| crystal | symmetry | case | method | remark | result | measured |
|---|---|---|---|---|---|---|
| Pd₂Ag₂Al | I4/mmm, tetragonal | (110) surface, film thickness 6.1 Å | r2SCAN | - | theoretical electronic band gap 0.00 eV | - |
| CdSnZn₂Te₄ | I4̄, tetragonal | Ga_{Cd} defect, site fraction 1/4 | HSE06 | doubtful | energy of substitution 1.20 eV | - |
| Sr₃Ni₃Ga₄ | R3m, rhombohedral | (112̄0) surface, film thickness 15.4 Å | r2SCAN | - | mean nearest-neighbor separation 2.572 Å; slab thickness between the outermost nuclei 14.52 Å; shortest interatomic distance 2.287 Å | - |
| GaS | R-3m | Mo substituting for Ga, 1 in 14 | PET-OMat-S+D3(BJ) (machine-learned potential) | - | energy of substitution 2.84 eV | - |
| CaO₄ | P2/m, monoclinic | - | PBEsol | - | lowest q = 0 optical phonon frequency ν_opt (minus sign if imaginary) 72.12 cm⁻¹ | - |
| Rh8PbGe5Si2 | Pm | far pair | TM | - | mean density of states in a window of roughly ±0.4 eV centred on E_F 0.461 states/eV per atom | - |
| Ir₈Pt | I4/mmm, tetragonal | (101) surface, film thickness 13.9 Å | HSE03 | - | mean density of states in a window of roughly ±0.2 eV centred on E_F 0.900 states/eV per atom | - |
| rock-salt AgCl | - | - | DSH | - | theoretical largest energy gap near the Fermi level 3.417 eV; theoretical ε(lowest unoccupied) − ε(highest occupied) 3.417 eV | band gap 3.2 eV (indirect) |
| AgGaPtO₄ | Imma, orthorhombic | Cd_{Ag} defect, site fraction 1/4 | SOGGA11 | doubtful: the moment doesn't fit the electron count, so bands are partly filled on this k-mesh | M_tot per cell 0.659 μ_B; largest local magnetic moment (spin contribution) 0.170 μ_B | - |
| Sc₅AsTe₅ | C2/m, monoclinic | neutral Vac_{Te} defect (site 3 of 3), 33-atom simulation cell, with respect to the elemental phases | r2SCAN | - | formation enthalpy 3.77 eV | - |
| Ir₄Rh₅Ni | P4/mmm, tetragonal | - | HSE06 | - | magnetization M 0.09 Bohr magnetons per atom | - |
| Zr2TiGeO8 | C222 | - | GW (G0W0 from r2SCAN) | - | theoretical largest energy gap near the Fermi level 4.870 eV; theoretical ε(lowest unoccupied) − ε(highest occupied) 4.870 eV | - |
| Ir2S3 | Pbcn | - | PBEsol | - | E_f -0.48 eV atom⁻¹ | formation enthalpy -234 kJ/mol |
| Ni₃AuZn₂ | P4/mmm, tetragonal | (110) surface, film thickness 7.9 Å | r2SCAN | - | mean nearest-neighbor separation 2.457 Å; slab thickness between the outermost nuclei 6.410 Å; shortest interatomic distance 2.379 Å | - |
| Te₂As₂S | R3̄m, rhombohedral | free-standing 2D crystal, 1-layer | MS-PBEl | - | E_vac − E_CBM 3.85 eV | - |
| Hf₄RhAu | P4/mmm, tetragonal | Y_{Hf} defect (13-fold site), site fraction 1/16 | rev-vdW-DF2 | - | mean density of states in a window of roughly ±0.4 eV centred on E_F 0.702 states/eV per atom | - |
| YScInN₃ | P2/m, monoclinic | neutral Vac_{Y} defect, 24-atom supercell | mBEEF | - | M_tot per cell 3 μ_B; largest local magnetic moment (spin contribution) 0.434 μ_B | - |
| Ti₃In | I4/mmm, tetragonal | - | r2SCAN | - | lattice constant a 4.053 Å; c 8.779 Å; crystallographic density D_x 5.951 g/cm3; mean nearest-neighbor separation 2.866 Å; shortest interatomic distance 2.866 Å | - |
| ZrTi₃Se₈ | R3̄m, rhombohedral | - | rVV10 | - | C33 40.06 GPa; C44 2.91 GPa; ν (Hill average) 0.326 | - |
| epsilon-HFeO2 | Pmn21 | - | PBEsol | - | magnetization M 0.25 Bohr magnetons per atom | - |
| AuCu₂Sn₃ | P3̄m1, trigonal | - | PET-MAD-S 1.6 (machine-learned potential) | without LO-TO splitting | highest Γ-point phonon frequency 225 cm⁻¹ | - |
| Bi₅SbS₄Te₅ | P3m1, trigonal | - | r2SCAN+D3(BJ)-ATM | - | E_f -0.31 eV atom⁻¹ | - |
| Y₂O₃ | - | (001)-cut slab, about 13 Å thick, with gadolinium in place of the outermost yttrium | PBEsol | - | ionisation energy 3.87 eV | - |
| CaMgGa₃ | I4̄m2, tetragonal | (100) surface, film thickness 8.5 Å | HSE06 | doubtful: it includes the strain energy of another functional's geometry | surface energy per unit area 0.89 J/m2 | - |